Computed values

formula; space group; theory; result; experimental value
Nb2P5; Pnma; r²SCAN; "ε″ (interband, 3 eV) 16; ε″ (interband, 5 eV) 19"; -
LaCu6Au6; Immm, orthorhombic; r²SCAN; "optical reflectivity R at 450 nm 51 %; optical reflectivity R at 550 nm 58 %; optical reflectivity R at 633 nm 67 %; optical reflectivity R at 650 nm 68 %"; -
ScPd4Au3; I4/mmm; r²SCAN; "electron occupation of the 3d subshell per scandium atom 1.7; centroid of the occupied Sc 3d PDOS (EF = 0) -3.04 eV; electron occupation of the 4d subshell per palladium atom 9.4; centroid of the occupied Pd 4d PDOS (EF = 0) -2.69 eV; electron occupation of the 5d subshell per gold atom 9.7; centroid of the occupied Au 5d PDOS (EF = 0) -4.41 eV"; -
BaPd2Al2; I4/mmm, tetragonal; r²SCAN; "G 20.4 GPa; elastic modulus (E) 54.0 GPa; Poisson's ratio 0.32; density 6.11 g/cm^3; inverse volume compressibility 48.5 GPa; universal anisotropy index A^U 1.1"; -
AcAg2BS4; I222, orthorhombic; r²SCAN; energy offset between the first and second valence bands 1.66 eV; -
Tl4Br3F2; C2/m, monoclinic; r2SCAN+rVV10; ρλ along the worst axis 282 ×10⁻¹⁶ Ω m²; -
TiMnGe; P-62m, hexagonal; r²SCAN; "Js 0.66 T; spin polarisation P(EF) 22 %"; -
β-zirconium; -; r²SCAN; calculated band gap Eg 0.0 eV; band gap = 0 eV (β (bcc), metallic, no gap)
AuGeS; Pca21, orthorhombic; r²SCAN; atomic volume 20 Å^3/atom; -
Ba2Mg5Zn12; R-3m, rhombohedral; r²SCAN; "L* 88; a* 0.00; CIELAB b* 2; chroma C* 2"; -
Ti6NiGa2; P-62m, hexagonal; r²SCAN; ΔEf -0.4 eV per atom; -
Ba2AuAl4Si3; P-4m2, tetragonal; r²SCAN; "plasma frequency ωp 3.48 eV; r.m.s. Fermi speed 6.04 ×10⁵ m/s; ρ0 × λ 27.6 ×10⁻¹⁶ Ω m²; lowest plasma frequency ωp 1.41 eV; largest intraband plasma frequency 4.15 eV; product of bulk resistivity and mean free path (ρ0λ) along the optimal axis 20.0 ×10⁻¹⁶ Ω m²"; -
Ba5Ca2Ta3O15; I4/m, tetragonal; r²SCAN; total spin mag. moment incl. SO coupling 1.00 μB per formula unit; -
Fe4OF6; C2/c; r2SCAN+U; "hull distance 36 meV per atom; density 4.62 g/cm^3"; -
Mg2NiSn2; C2/m; r²SCAN; "plasma frequency ωp 3.91 eV; r.m.s. Fermi speed 6.20 ×10⁵ m/s; ρ0 × λ 21.9 ×10⁻¹⁶ Ω m²; lowest plasma frequency ωp 3.40 eV; largest intraband plasma frequency 4.65 eV; product of bulk resistivity and mean free path (ρ0λ) along the optimal axis 17.2 ×10⁻¹⁶ Ω m²"; -
BaLa2O4; C2/c, monoclinic; r²SCAN; atomic volume 20 Å^3/atom; -